[vdW-DF3-opt1] Sc3Pt2Al (Immm): formation enthalpy = -1.05 eV atom⁻¹
[PET-OMAD-S (machine-learned potential)] monoclinic Sr6S5Te (C2/m): formation enthalpy = -2.10 eV atom⁻¹
[PBEsol] tetragonal HgAg2SiTe4 (I-42m): formation enthalpy = -0.06 eV atom⁻¹
[optB88-vdW] Sc3RhGa2 (P4/mmm) (remark: doubtful: it includes the strain energy of another functional's geometry): formation enthalpy = -0.77 eV atom⁻¹
[PET-OMat-S (machine-learned potential)] W2Co6AlCu3 (I4mm): formation enthalpy = 0.04 eV atom⁻¹
[r2SCAN+D3(BJ)] triclinic In2Bi2S5O (P1) (remark: doubtful: it includes the strain energy of another functional's geometry): formation enthalpy = -0.75 eV atom⁻¹
[r²SCAN] Hf5Cd (P4/mmm): formation enthalpy = 0.00 eV atom⁻¹
[PBEsol] rhombohedral Pb2Sc3 (R-3m): formation enthalpy = -0.27 eV atom⁻¹